According to dielectric-dependent range-separated hybrid r2SCAN, NO substituting for S in freestanding monolayer 2H-MoS2 (remark: the same atoms are lower as another defect) has a most positive stable charge state of 1 e and a q_min (stable charge states) of -1 e.
At the HSE06 hybrid DFT level, the point defect Ga_Si in alpha-quartz silica in P3221, trigonal (charge +1, spin 1, about C1 symmetry, nucleus: Si with 4 O at 1.58 to 1.69 Å, 1.69 Å from the atom with the most spin, the higher in isotropic coupling's size of 2 such) (remark: HSE06, which gave the structure, may spread the hole too far; the isotropic part lacks core polarization) shows a ²⁹Si principal hyperfine coupling constant (smallest in magnitude) of 16.0 MHz, an intermediate-magnitude principal value of the ²⁹Si hyperfine tensor of 16.9 MHz and a ²⁹Si HF tensor principal value Aii (largest in magnitude) of 17.6 MHz.
At the r2SCAN+rVV10//rev-vdW-DF2 level, splitting of CH2C(O)N* into co-products CH2* and NCO* on the (111) face of copper (remark: not checked against measurements) shows a surface reaction energy ΔE, each adsorbate in its own cell of -0.21 eV.
At the r2SCAN meta-GGA level, Pca2₁ HfO2 with an uncompensated oxygen-vacancy concentration of 4.69% of the O sublattice (Hf32O61 cell at its equilibrium lattice parameters) (remark: not checked against measurements) shows an isotropic aggregate bulk modulus, (KV + KR)/2 of 209 GPa and an arithmetic mean of the Voigt and Reuss shear moduli of 114 GPa.
According to DFT (PBEsol), tantalum- and nitrogen-doped tetragonal Hf0.5Zr0.5O2 (space group P42/nmc) with Ta on 3.12% of the cation sites and N on 1.56% of the anion sites (0 GPa, Zr16Hf15TaO63N quasirandom supercell, single configuration) (remark: not checked against measurements) has a smallest of the three pseudocubic lattice parameters of 5.056 angstrom, a second-longest pseudocubic lattice parameter of 5.057 angstrom and a largest of the three pseudocubic cell lengths of 5.176 angstrom.
According to r2SCAN ΔSCF on r2SCAN+rVV10 geometries, a C atom (in C2H5; bonded to 3 H and C; one of 2 alike) of reacted AlEt3 (split into C2H5Al (on O) and 2 × C2H5 (on Al)) on clean α-Al2O3(0001) surface (0.73 nm⁻² coverage) (remark: its lab check passed, but had no case like this; other products may be lower) has a BE(C 1s) relative to E_vac of the surface prior to adsorption (single-line experimental calibration) of 288.70 eV.
At the rev-vdW-DF2 level, CHCHCHCHCH adsorbed on Co/Si-terminated CoSi(100) (remark: this method missed its lab check) shows a formation energy ΔEf with respect to gaseous CH4 and H2 of 5.03 eV.
At the rev-vdW-DF2 level, the reaction Si(CH3)(OCH(CH2N(CH3)2)(CH3))* → dmap* + SiCH3* on Ni(111) (dmap: 1-dimethylamino-2-propoxide) shows a Si-O separation at the saddle point for the dissociating bond of 2.41 angstrom, a magnitude of the imaginary vibrational wavenumber at the saddle point, slab kept rigid of 173 cm-1, a Q_ads^TS (Bader, net) of 0.19 e and a ZPE correction to the forward barrier of -0.04 eV.
According to RPBE//rev-vdW-DF2, COH* dissociation to CO* + H* at the (111) surface of rhodium has an activation energy from the adsorbed reactant of 1.05 eV.
At the r2SCAN with semicore states level, an O atom (bonded to 2 In and 1 Ga at 1.83 to 2.18 Å) in amorphous In-Ga-O with In:Ga = 3:1 (undefected host, quenched structure no. 4) (remark: such values missed their lab check; a learned potential made the glass) shows a C_Q (e²qQ/h) of ¹⁷O of 3.39 MHz.
According to rev-vdW-DF2, cyclo[CCCH(O)CHCHCH] adsorbed on Ru(10-15) (remark: this method missed its lab check) has a formation energy relative to H2O(g), CH4(g) and H2(g) of 5.26 eV.
At the HSE06 on r2SCAN geometries level, an O atom (bonded to 1 Ga and 3 Zn; 3.32 Å from the defect) at an O vacancy holding one H (charge +1; as H on metal; the missing O was bonded to 3 In and 1 Zn; nearest metals In at 2.1 Å, In at 2.3 Å, In at 2.4 Å, Zn at 2.4 Å and Zn at 3.0 Å) in glassy InGaZnO4 (remark: such values missed their lab check; a learned potential made the glass) shows a C_Q (e²qQ/h) of ¹⁷O of -2.40 MHz.
At the r2SCAN+rVV10 level, wurtzite GaN with 33.3% Gd on the cation sublattice ((0001) thin film under +2% biaxial strain, one quasirandom Ga32Gd16N48 supercell) (remark: this method missed its lab check) shows an ε∞,⊥ of 6.36 and a high-frequency dielectric constant parallel to the c axis of 6.32.
According to HSE06 on r2SCAN geometries, an O atom (bonded to 3 In and 1 Ga at 2.08 to 2.25 Å) in amorphous mixed oxide of indium, gallium and zinc in the atomic proportions 2:1:2 (undefected host, quenched structure no. 3) (remark: such values missed their lab check; a learned potential made the glass) has a C_Q (e²qQ/h) of ¹⁷O of 2.08 MHz.
According to r2SCAN+rVV10, Ce-alloyed polar Pca2₁ ZrO2 with Ce on 6.25% of cation sites (no applied stress, one quasirandom Zr30Ce2O64 supercell, single-domain homogeneous reversal, Pbcm-mediated, O crossing from one side of the cation planes to the other) (remark: this method missed its lab check; real films switch at far lower fields) has a forward intrinsic coercive field (maximum-slope estimate from the switching path) of 13.1 MV/cm and an intrinsic coercive field from the maximum slope of the switching path, backward of 13.1 MV/cm.
At the LC-ωPBE-D3(BJ)/SMD//B3LYP-D4 level, the aqueous cleavage of the Sc-O bond of Sc(OH)2(H2O)-OSc(OH)2(H2O) (a cluster model of Sc2O3) by acid hydrolysis with H3O⁺ (3 further explicit waters, etchant at 1 mol/L, hydrolysis) (remark: this method missed its lab check; the change with temperature is unreliable; the metal has fewer neighbors than in many solids, so may react far more easily than its film; the metal may hold too few waters; ωB97M-V's barriers on metals are below measured ones; forms with a further bridge, which can be much lower, were left out) shows a lg(k/s⁻¹) per bond from Eyring theory at 80 °C and c(etchant) = 1 mol/L of 3.4 and a lg(k/s⁻¹) per bond from Eyring theory at 160 °C and c(etchant) = 1 mol/L of 4.6.
According to RPBE//rev-vdW-DF2, the reaction Al(CH3CH(CH2)CH3)* → Al* + CH3CH(CH2)CH3* on Al/Ni-terminated NiAl(110) (remark: this method puts whole depositions too far uphill) has a surface reaction energy ΔE, each adsorbate in its own cell of 1.66 eV.
According to ωB97M-V//ωB97X-D3(BJ), the gas-phase dissociation HfEt(NMe2)2⁺ (rearranged) → HfEt(NMe2)⁺ (rearranged) + NMe2 (remark: not checked against measurements) has an energy of dissociation at 0 K of 4.42 eV.
According to HSE06 hybrid DFT, the point defect Co_i in monoclinic hafnium oxide (charge 0, spin 1/2, about C1 symmetry, nucleus: O with 4 Hf at 2.10 to 2.29 Å, 2.89 Å from the atom with the most spin) has an atomic p spin population ρp (PAW sphere) of -0.023 electrons.
At the r2SCAN + SOC + Boltzmann transport with a constant mean free path level, L10 CdPd (structure optimized with r2SCAN) (remark: the same calculation in r2SCAN missed its lab check; the mean Hall coefficient's sign depends on the scattering that is assumed) shows a weak-field ordinary Hall coefficient at 295 K with the magnetic field along the a axis of -0.393 ×10⁻¹⁰ m³/C, an ordinary part of the weak-field Hall coefficient at 295 K for H//c (RH < 0 if electron-like) of 0.816 ×10⁻¹⁰ m³/C and an ordinary Hall coefficient R0 in the weak-field limit at 295 K, averaged over directions (negative for electron-like carriers) of 0.010 ×10⁻¹⁰ m³/C.
At the ωB97M-V//ωB97X-D3(BJ) level, the gas-phase dissociative ionization e⁻ + ScCl2(OiPr) → ScCl(OiPr)⁺ + Cl + 2 e⁻ (remark: not checked against measurements) shows a reaction threshold energy from thermochemistry at 0 K of 11.48 eV.
At the LAK on r2SCAN geometries level, a Ga atom (bonded to 4 O; 2.74 Å from the defect) at interstitial H (charge +1; as a hydroxyl; nearest metals In at 2.5 Å, In at 2.7 Å, Ga at 2.7 Å, In at 2.8 Å and In at 2.9 Å) in amorphous mixed oxide of indium, gallium and zinc in the atomic proportions 10:1:1 (remark: such values missed their lab check; a learned potential made the glass; includes a lasting rearrangement of the glass) shows a C_Q (e²qQ/h) of ⁷¹Ga of -15.1 MHz.
At the PBE0-D3(BJ)//ωB97X-D3(BJ) level, the gas-phase EI fragmentation WCl2(OH) + e⁻ → [WCl(OH)]⁺ + Cl + 2e⁻ (remark: not checked against measurements) shows a reaction threshold energy from thermochemistry at 0 K of 11.81 eV.
According to rev-vdW-DF2, W(NtBu)2(NMe2)2 adsorbed on Mo(110), with half a layer of O in threefold hollows (2×1) (intact molecule, surface coverage 0.55 nm^-2) (remark: not checked against measurements) has an adsorption energy E_ads (negative = exothermic) of -1.94 eV.
According to DD-RSH-CAM, the point defect In_Ge in zinc-blende Ge0.5Si0.5 (remark: may be too deep; this method missed its lab check) has an acceptor level (0/-) above Ev of 0.24 eV and an acceptor level (0/-) below Ec of 0.77 eV.
At the ωB97M-V/SMD//B3LYP-D4 level, the aqueous SiH2(OH)-Ge(GeH3)3 + HF reaction (Si–Ge cleavage, SiGe cluster model) (3 additional explicit H₂O, etchant at 1 mol L⁻¹, associative reaction path) (remark: this method missed its lab check; ωB97M-V's barriers for Ge and SiGe are far above those from measured etch rates) shows a gas-phase electronic component of the free-energy barrier at 25 °C of 5.5 kJ/mol, an implicit solvation contribution to the free energy barrier at 25 °C of -17.0 kJ/mol, a contribution of the zero-point energy change to the free energy of activation at 25 °C of 6.8 kJ/mol, a ΔH_therm contribution to ΔG‡(25 °C) of -3.8 kJ/mol and a −TΔS‡ at 25 °C of 63.1 kJ/mol.
At the DFT (PBEsol) level, pseudomorphic Ti/Mo(110) (remark: the same calculation in r2SCAN+rVV10 missed its lab check on wetting) shows a formation energy per atom of monolayer 1 relative to the unstrained bulk metal (negative = wetting) of -0.55 eV, a formation energy per atom of monolayer 2 relative to the unstrained bulk metal of 0.08 eV, a γ(1 ML/substrate) − γ(bare substrate), with μ_metal = E_bulk of -1.27 J m⁻², an Eb per atom at 1 ML vs. free atoms (positive = bound) of 6.37 eV and an energy change per atom on swapping the first monolayer with the substrate's outermost layer of 0.19 eV.
According to PBEsol + harmonic transition-state theory on rescaled r2SCAN geometries and vibrations, H migration by the interstitial mechanism in AuAl2 in Fm-3m (no tunneling) (remark: not checked against measurements; rough, as the barrier is comparable to kT) has a log10 of the diffusion coefficient in m²/s at 100 °C of -8.0, a log10 of the diffusion coefficient in m²/s at 400 °C of -7.8, a log10 of the diffusion coefficient in m²/s at 800 °C of -7.8, an activation energy for diffusion from the Arrhenius slope at 400 °C of 0.02 eV and a log10 of the diffusion pre-exponential factor D0 (m²/s) at 400 °C of -7.6.
According to DFT (PBEsol), the point defect In_Ga in beta-gallium oxide (octahedral Ga site, neutral charge state) has a minimum principal value of the onsite force-constant tensor Φii of the indium atom of 14.4 eV/Å², an In self-force constant in the principal direction of intermediate stiffness of 20.9 eV/Å² and a largest eigenvalue of the on-site force-constant matrix of In of 23.7 eV/Å².
At the PBEsol on r2SCAN+rVV10 geometries level, a freestanding (001)-oriented Hf0.5Zr0.5O2 thin film 2 cation layers thick, cut from the ferroelectric orthorhombic Pca2_1 phase (polar c axis, alternating Hf/Zr layers, bare surfaces named for the polarization before relaxation) (remark: not checked against measurements; the film left that phase as it relaxed, and what it became depends on the search) shows a slab energy in excess of the bulk crystal divided by the total area of both surfaces of 1.321 J m⁻², an excess energy over the monoclinic bulk crystal (space group P21/c) of 1146.3 meV per cation and a difference in vacuum energy level, positively poled face minus negatively poled face of 0.00 eV.
At the optB88-vdW//rev-vdW-DF2 level, the surface reaction AlI(ads) + H(ads) → Al(ads) + HI(ads) on Al-terminated Al3Ta(110) (remark: this method puts whole depositions too far uphill; the surface itself rearranges) shows a surface reaction energy ΔE, each adsorbate in its own cell of 1.12 eV.
At the r2SCAN+rVV10 level, tetrakis(dimethylamido)hafnium adsorbed on bare tungsten(110) (slab cell with a surface area of 1.13 nm²) shows an E_ads of the molecule (negative = bound) of -4.02 eV.